crystal & theory & closest C(ads)–Si(surf) contact [Å] & closest O(ads)–Si(surf) contact [Å] & shortest Si(adsorbate)–Si(surface) bond length [Å] & max. C-C bond length (adsorbate) [Å] & longest intra-adsorbate C-O bond length [Å] & adsorbate O–Si bond length [Å] \\
\hline
SiClOC(CH₃)(CHC(CH₃)(O)) surface species on Ni/Si-terminated NiSi(111) & rev-vdW-DF2 & 1.96 & 1.69 & 2.34 & 1.57 & 1.47 & 1.65 \\